{"compound": "Ti2FePtCo2Al2", "space_group": "P-4m2", "method": "r2SCAN", "remark": "doubtful", "wavenumber of the lowest-lying optical phonon at the Brillouin zone centre (negative if imaginary) [cm-1]": 145.5}
{"compound": "Y₂ZnSnN₄", "space_group": "Pm", "method": "PBEsol", "wavenumber of the lowest-lying optical phonon at the Brillouin zone centre (negative if imaginary) [cm-1]": 58.82}
{"compound": "thiourea (CH4N2S)", "space_group": "Pnma", "method": "rVV10", "wavenumber of the lowest-lying optical phonon at the Brillouin zone centre (negative if imaginary) [cm-1]": -34.68}
{"compound": "TiRh2Al5", "space_group": "P2/m", "method": "MACE-MPA-0 (machine-learned potential)", "wavenumber of the lowest-lying optical phonon at the Brillouin zone centre (negative if imaginary) [cm-1]": 27.66}
{"compound": "Rh₅CuGa₄", "space_group": "P4/mmm", "method": "PET-OMat-S (machine-learned potential)", "wavenumber of the lowest-lying optical phonon at the Brillouin zone centre (negative if imaginary) [cm-1]": 53.35}
{"compound": "MnCoGe", "space_group": "I4mm", "method": "PBEsol", "wavenumber of the lowest-lying optical phonon at the Brillouin zone centre (negative if imaginary) [cm-1]": 195.7}
{"compound": "BaCd2P2", "space_group": "P-3m1", "system": "-3% biaxial strain in the (11-20) plane", "method": "r2SCAN", "wavenumber of the lowest-lying optical phonon at the Brillouin zone centre (negative if imaginary) [cm-1]": 72.56}
{"compound": "Lu2ZnSi", "space_group": "P4/mmm", "method": "r2SCAN", "wavenumber of the lowest-lying optical phonon at the Brillouin zone centre (negative if imaginary) [cm-1]": 65.98}